First-principles data

LiCa2N8 (P4/mmm, no. 123); G₀W₀@r2SCAN; band narrowing at EF from r2SCAN to G0W0 5 %; occupied band width W_occ (G0W0 starting from r²SCAN) 2.07 eV; quasiparticle renormalization factor Z at EF from G₀W₀ on top of r²SCAN 0.60
InNb4O6 (P4/mmm, no. 123); G₀W₀@r2SCAN; band narrowing at EF from r2SCAN to G0W0 -2 %; occupied band width W_occ (G0W0 starting from r²SCAN) 8.76 eV; quasiparticle renormalization factor Z at EF from G₀W₀ on top of r²SCAN 0.67
Ba2Nb5V3O11N (Amm2); G₀W₀@r2SCAN; band narrowing at EF from r2SCAN to G0W0 -3 %; occupied band width W_occ (G0W0 starting from r²SCAN) 8.23 eV; quasiparticle renormalization factor Z at EF from G₀W₀ on top of r²SCAN 0.64
Na2Hf3S6 (C2/m, no. 12); G₀W₀@r2SCAN; band narrowing at EF from r2SCAN to G0W0 0.00 %; occupied band width W_occ (G0W0 starting from r²SCAN) 0.78 eV; quasiparticle renormalization factor Z at EF from G₀W₀ on top of r²SCAN 0.63